1. vacancy-compensated Ba-doped HfO2 in the antipolar Pbca structure, 3.12% Ba on cation sites, 1.56% V_O on O sites, epitaxially strained to the (111) plane of the polar phase at +1% biaxial strain, in its own lowest-energy orientation, single Hf31BaO63 SQS: r²SCAN (remark: not checked against measurements) energy relative to the polar Pca21 film -10.9 meV per formula unit
2. Na + Te system (two neutral atoms in free space), lowest electronic state found, interaction energy divided by the bare nuclear Coulomb repulsion: scalar-relativistic r2SCAN (remark: not checked against measurements) screening function (1.3 Å apart) 0.00442, screening function (1.4 Å apart) 0.00327, screening function (1.5 Å apart) 0.00242, screening function (1.6 Å apart) 0.00177, screening function (1.8 Å apart) 0.000845, screening function (2 Å apart) 0.000242
3. monoclinic hafnium oxide, Hf_i defect, spin magnetic moments of 1 and 0 μB in charge states +1 and 0, respectively, metastable in charge state 0: r²SCAN (remark: the host also self-traps holes; such energies were too low in their lab check) vertical emission energy if radiative (hole capture at charge 0) 3.13 eV
4. self-standing TiO2(210) film of 3 cationic layers derived from the bulk brookite structure, indices based on a 9.2 × 5.4 × 5.1 Å unit cell, bare surfaces: PBEsol on r2SCAN+rVV10 geometries (remark: not checked against measurements; these methods wrongly put other TiO2 phases below rutile) energy relative to the bulk rutile (P42/mnm) phase 244.9 meV per cation, energy of the crystal that it was cut from relative to the bulk rutile (P42/mnm) phase -41.9 meV per cation
5. excess Mo atom in non-crystalline Si4O5N2, q = +1, ensemble mean over amorphous models, lowest-energy site in each: r²SCAN (remark: a learned potential made the glass) Bader charge of Mo 1.19 e, net spin moment 3 μB
6. Th3P4-type La3Se4, crystal structure from r2SCAN: HSE (remark: without dispersion, so weakly bound layers or chains may lie too far apart) mean Fermi velocity 2.80 ×10⁵ m/s
7. Si–Si bond cleavage in the silicon cluster model Si(SiH3)F2-SiH3 by HF with HCl in aqueous solution, extra explicit H2O: 3, etchant: 1 mol/L, preassociated, mechanism: associative: ωB97M-V/C-PCM//B3LYP-D4 (remark: this method missed its lab check) Gibbs energy barrier at 25 °C (largest rise from the reactants or any minimum reached first) 129.6 kJ/mol, log10 of the Eyring rate per bond in s⁻¹ (25 °C, 1 mol/L of preassociated etchant) -9.9
8. *Ti(NH2)I3 + *H → *Ti(NH2)I2 + *HI on the mixed N/Ti-terminated TiN(100) surface: RPBE//rev-vdW-DF2 (remark: this method puts whole depositions too far uphill) reaction energy (each species adsorbed separately) 1.66 eV
9. adsorbate-free Cu(111), Cl atom (bonded to Si; one of 2 alike) of intact adsorbed SiH2Cl2, adsorbed at an areal density of 1.14/nm²: r2SCAN+rVV10 bond length Cl-Si 2.07 Å, height above the adsorbate-free surface's top heavy atom 3.2 Å
10. polar orthorhombic (Pca21) Hf0.5Zr0.5O2 with Sc on 12.5% of the cation sites and Ta on 12.5% of the cation sites, stress-free, one quasi-random Hf12Zr12Sc4Ta4O64 cell, uniform polarization reversal through the tetragonal structure: HSE06 on r2SCAN+rVV10 geometries calculated band gap (at the transition state) 5.38 eV
11. TiO2 (anatase, 8 f.u. cell, 3 Hf in place of Ti), one SQS supercell relaxed to zero stress, P2 symmetry: r2SCAN+rVV10 (remark: not checked against measurements) mean bond length of Hf 2.057 Å, shortest bond of Hf 2.032 Å, effective coordination number of Hf 6, largest displacement of Hf from its ideal site 0.07 Å, mean bond length of Ti 1.955 Å, shortest bond of Ti 1.904 Å
12. low-cristobalite SiO2 (101) facet terminated by single silanols at 4.9/nm², Hf atom (in C9H23HfN2O; bonded to O and 2 N, and to 2 O of the surface) of the adsorbed product of the step O-Hf(NEtMe)3* + iPrOH → O-Hf(NEtMe)2(OiPr)* + HNEtMe (earlier: Hf(NEtMe)4 binds at O-H and loses NEtMe as HNEtMe), adsorbed at an areal density of 0.61/nm²: HSE06 ΔSCF on r2SCAN+rVV10 geometries (remark: its lab check passed, but had no case like this; its calibration, in a metal, may not carry over; the product may have lower forms; less sure for a transition metal in a compound) core-level Hf 4f7/2 binding energy (from the vacuum level of the adsorbate-free surface, calibrated to one measured line) 21.12 eV
13. SiMe2(NMe2)2 adsorbed on bare Mo(110), coverage 0.89 per nm², reacted: split into SiC5H15N2 (on Mo) and CH3 (on Mo), 1 Si-C bond opened: r2SCAN+rVV10 (remark: this method missed its lab check; other products may be lower) reactive adsorption energy from the gas (negative if exothermic) -2.21 eV
14. clean tungsten (110) surface, reaction pyridine → C5H4N* + H* (by C-H scission), in-plane cell area 1.13 nm²: rev-vdW-DF2//r2SCAN+rVV10 (remark: not checked against measurements) reaction energy (from the separated reactants to the adsorbed products) -3.11 eV
15. silicon, C_Si-Pt_Si complex, charge -1, spin 1/2, about Cs symmetry, nucleus: Si with 4 Si at 2.35 to 2.37 Å, 6.02 Å from the atom with the most spin, mean of 2 alike: PBEsol on HSE06 geometries (remark: the isotropic part lacks core polarization) isotropic ²⁹Si hyperfine coupling a -30.3 MHz, axial ²⁹Si hyperfine coupling b (A∥ = a + 2b) -2.83 MHz
16. the first transition state in the aqueous cleavage of the Si-O bond of Si(OSiH3)3-OH (a cluster model of SiO2) by H3PO4, 3 further explicit waters, etchant at 1 mol/L, associative path; at this point: Si-O forms: ωB97M-V/SMD//B3LYP-D4 Si-O Wiberg bond order (bond to the leaving group) 0.71, intrinsic atomic orbital charge on the central Si 1.88 e, intrinsic atomic orbital charge on the leaving O -0.86 e, Si-O Wiberg bond order (forming bond) 0.27
17. the gas-phase ion-pair formation e⁻ + Hf(NMe2)3(OH) → Hf(NMe2)2(OH)⁺ + NMe2⁻ + e⁻: ωB97M-V//ωB97X-D3(BJ) (remark: not checked against measurements) thermochemical threshold energy at 0 K 9.20 eV
18. gas-phase dissociative electron attachment e⁻ + CoCp(C2H4)2 → Co(C2H4)2 + Cp⁻: r2SCAN-D4//ωB97X-D3(BJ) (remark: not checked against measurements; the double hybrid and the other functionals disagree) thermochemical threshold energy at 0 K 1.27 eV
19. the reaction Co(Cp)* + H* → Co* + CpH* on Co(0001): r2SCAN+rVV10//rev-vdW-DF2 (remark: this method puts whole depositions too far uphill) reaction energy (each species adsorbed separately) 0.71 eV
20. substrate-free cubic CeO2 film (Fm-3m fluorite phase, (110) orientation, 8 cation layers), 1 O removed per 42 Å² of each surface, with 2 Cl added in place of each: r2SCAN+rVV10 (remark: not checked against measurements) surface stress along the cell's 5.43 Å edge (positive if tensile) -1.20 N/m, surface stress perpendicular to the cell's 5.43 Å edge (positive if tensile) 0.52 N/m, magnitude of the shear surface stress along the cell's 5.43 Å edge 0.10 N/m
21. reaction Ti(CH3NCH2)(N(CH3)2)Cl2* → Ti(N(CH3)2)Cl2* + CH3NCH2* on Al-terminated γ-TiAl(110): harmonic transition-state theory on r2SCAN+rVV10//rev-vdW-DF2 (remark: the same calculation in rev-vdW-DF2 missed its lab check on barriers; the slab's lower magnetic state isn't used) log10 of the forward rate constant in s⁻¹ (200 °C) 6.8, log10 of the forward rate constant in s⁻¹ (300 °C) 8.0, log10 of the forward rate constant in s⁻¹ (400 °C) 8.9, log10 of the backward rate constant in s⁻¹ (300 °C, per site at unit coverages) 8.1
22. aurostibite (gold diantimonide), crystal structure from r2SCAN: r2SCAN + Boltzmann transport with a constant mean free path (remark: this method missed its lab check; the bands' parts of the mean Hall coefficient nearly cancel, so unequal scattering could change even its sign) ordinary weak-field Hall coefficient at 295 K (negative if electron-like) -1.06 ×10⁻¹⁰ m³/C
23. gas-phase reaction SnCl3I → SnCl3 + I: PBE0-D3(BJ) Sn-I distance to the leaving ligand in the reactant 2.638 Å, total Wiberg-Mayer bond order to the leaving ligand 0.96, relaxed force constant of the bond that breaks 174 N/m, Bader charge on the leaving ligand in the reactant -0.30 e, electronic dissociation energy to unrelaxed fragments 265 kJ/mol
24. MnP-type NiSi(010) / 4 atomic planes of hcp Ru(0001) / MnP-type NiSi(010) junction, layers given from bottom to top, coincidence supercell of 3:13:3 surface cells, strain ≤ 2.8%, close-packed directions rotated by 3° then 3° from one crystal to the next: r²SCAN (remark: this method missed its lab check; an idealized interface; a lower structure may exist) work of adhesion (between the Ru and the upper NiSi) 4.18 J/m²
25. an extra Cu atom in amorphous Y2O3, charge 0, mean over cells: DD-PBE0 on r2SCAN geometries (remark: not checked against measurements; a learned potential made the glass; charge or spin leaves the guest in some cells) barrier to migrate 10 Å from its lowest site 2.86 eV
26. am-Al2O3 with a surface F concentration of 7.2 at./nm², O atom (bonded to C, and to Al of the surface) of intact adsorbed CoCp(CO)2, adsorbed at an areal density of 0.90/nm²: PBEsol ΔSCF on r2SCAN+rVV10 geometries (remark: its lab check passed, but had no case like this; one small patch, and a learned potential made the glass; the surface is metastable, as it has a lower form; a bond of the surface opens) core-level O 1s binding energy (from the vacuum level of the adsorbate-free surface, calibrated to one measured line) 540.11 eV, core-level O 1s binding-energy shift (relative to the substrate's own line) 2.37 eV
27. 3.12 cat.% Gd + 3.12 cat.% Sc co-doped tetragonal Hf0.5Zr0.5O2 (P42/nmc) with compensating O vacancies on 1.56% of O sites, relaxed lattice parameters and positions (zero stress), one Hf15Zr15GdScO63 SQS, no configurational averaging: GGA-PBEsol (remark: the same calculation in r2SCAN+rVV10 missed its lab check) energy relative to the polar Pca21 phase 20.1 meV per formula unit
28. ordered Hf0.5Zr0.5O2 (No. 7), V_O-V_O complex, alloy with ordered site occupancies, energetically preferred defect structure taken separately for each charge: r²SCAN (remark: not checked against measurements) relaxation volume (charge +1, Fermi level at the valence band top) -3.1 Å³, relaxation volume (charge +1, Fermi level at the conduction band bottom) -1.0 Å³
29. amorphous oxide of In and Zn in the atomic ratio 5:1, O atom (bonded to 3 In and 1 Zn; 3.82 Å from the defect) at interstitial H (charge -1; as a hydroxyl; nearest metals Zn at 2.1 Å, In at 2.5 Å, In at 2.5 Å, In at 2.6 Å and In at 3.2 Å): r²SCAN (remark: not checked against measurements; a learned potential made the glass; it may ionize in a larger cell; metals trap two of the electrons, and in HSE06 such forms are almost never as stable as charge +1; without the cell's charged background, about 0.2 eV higher per unit of positive charge; with the core hole its sign may differ) initial-state O 1s binding-energy shift (relative to its element's mean in the defect-free film) -0.82 eV, initial-state O 1s binding-energy shift (relative to the same atom without the defect) 0.04 eV
30. a-In–Ga–Zn–O with cation ratio In:Ga:Zn = 1:1:2, O atom (neighbours Ga at 1.84 Å (which has 5 O), Zn at 1.98 Å (4 O), In at 2.11 Å (5 O), In at 2.35 Å (6 O)), melt-quench model no. 3, without defects, 1 eV smearing, energy calibration from the experimental ZnO peak position: LAK with a full core hole on r2SCAN geometries (remark: such values missed their lab check; a learned potential made the glass) onset of the O K-edge absorption (where the cross-section reaches 0.25 Mb) 532.30 eV, centroid of the O K-edge absorption (over 528 to 548 eV) 538.77 eV, peak energy of the O K-edge absorption (1st of 2 peaks) 535.6 eV, peak energy of the O K-edge absorption (2nd of 2 peaks) 542.0 eV
31. gas-phase dissociation GeH2MeCl⁺ → GeH2Cl⁺ + CH3: ωB97M-V//ωB97X-D3(BJ) (remark: not checked against measurements) dissociation energy at 0 K 1.11 eV
32. wurtzite GaN containing 8.33 at.% yttrium relative to total cations, relaxed lattice parameters and positions (zero stress), one Ga44Y4N48 SQS, no configurational averaging: GGA-PBEsol (remark: not checked against measurements) static permittivity perpendicular to c (at fixed strain) 10.69, static permittivity along c (at fixed strain) 12.26